[r2SCAN+U] double perovskite MoCoBa₂O₆, (110)-oriented surface, terminated by 2 O, with Ba₂CoMoO₂ beneath, from the bulk band edges: electron affinity = 3.61 eV
[r2SCAN meta-GGA] TiNaRbO₃ (C2/c, #15), (101)-oriented surface, O-terminated, with RbNaTiO beneath, from the bulk band edges: electron affinity = 1.38 eV
[r2SCAN+U] TaMnLaSrO₆ (Pc, #7), (010)-oriented surface, O-terminated, with O and SrO beneath, from the bulk band edges: electron affinity = 1.95 eV
[HSE06 hybrid DFT] PdAgF₆ (P-1, #2), (100)-oriented surface, F-terminated, with 2 F beneath, from the bulk band edges: electron affinity = 8.15 eV
[r2SCAN meta-GGA] defect chalcopyrite Ga₂HgS₄, (100)-oriented surface, terminated by half a layer of S, with half a layer of S and HgGa₂ beneath, from the bulk band edges: electron affinity = 5.09 eV
[r2SCAN+rVV10] InAlCl4 (Pnma), (210) surface, ending in Cl over Cl and Cl, from the bulk band edges: electron affinity = 2.84 eV
[HSE06 hybrid DFT] In₂O₅P (P-1, #2), (01-1)-oriented surface, O-terminated, with O and In beneath, from the bulk band edges: electron affinity = 4.47 eV
[r2SCAN meta-GGA] MgHgO2 (R-3m), (11-20) surface, ending in MgHgO2 over MgHgO2, from the bulk band edges: electron affinity = 3.40 eV